GaAl4AsSb4 (Imm2), (010) surface, 10.7 Å film by vdW-DF3-opt1 -> valence band maximum below the vacuum level 4.99 eV
BaSiF6 (barium hexafluorosilicate) (Fm-3m), (110) slab, 15.1 Å film by GGA-PBEsol -> valence band maximum below the vacuum level 7.37 eV
Ca5MnP4 (Cm), (010) slab, 6.1 Å film by HSE (remark: not the ground state) -> valence band maximum below the vacuum level 3.54 eV
Mn2GeBr6 (C2/m), freestanding sheet, 1 layer by LDA+U -> valence band maximum below the vacuum level 6.57 eV
Pb2ZnO2Cl2 (C2/m), freestanding sheet, 1 layer by vdW-DF-cx -> valence band maximum below the vacuum level 5.76 eV
Mg8SiSn3, (111) film, about 12 Å thick, with Zn for the outermost Mg by HSE -> valence band maximum below the vacuum level 4.52 eV
Cs2NaTiBr6 (Fm-3m), (110) slab, 7.7 Å film by r²SCAN -> valence band maximum below the vacuum level 4.77 eV
Zn4O3S (I-42m), (100) slab, 9.6 Å film by HSE12s -> valence band maximum below the vacuum level 5.04 eV
Ca2WO5 (C2), (001) surface, 5.4 Å film by HSEsol -> valence band maximum below the vacuum level 6.15 eV
ordered Bi2S2.5Se0.5 (C2/m), (010) slab, 8.1 Å film by PBEsol+D3 -> valence band maximum below the vacuum level 5.20 eV
InGaTe3 (P21/c), (001) slab, 11.0 Å film by HSEsol+SOC -> valence band maximum below the vacuum level 5.43 eV
Cs2SnBr4I2 (I4/mmm), (100) slab, 11.9 Å film by AM05 -> valence band maximum below the vacuum level 6.09 eV